Computed values

GaVSe3 (Pnma)
functional: r2SCAN
molecular-field ordering temperature: 91 K
Weiss constant θ: 91 K
magnon bandwidth W: 43 meV